| Compound | Space group | Method | Result |
|---|---|---|---|
| rhombohedral I8 K1 Rb4 Tl3 | R-3m, #166 | r2SCAN+rVV10 | Tl 6p electron count per atom (filled states) 0.9; I 5p electron count per atom (filled states) 5.6; mean energy of the filled iodine 5p states measured from the valence band edge -0.99 eV |
| Cu6ZnSn | P-6m2 | DFT-r2SCAN | ε″ (interband, 0.5 eV) 91; ε″ (interband, 0.75 eV) 69; ε″ (interband, 1 eV) 28; ε″ (interband, 1.25 eV) 12; ε″ (interband, 1.5 eV) 8.0; ε″ (interband, 2 eV) 5.2 |